Simulation summary

compound	symmetry	method	calculated Eg [eV]
Na3Zn2SbO6	C2/m	HSE06	4.00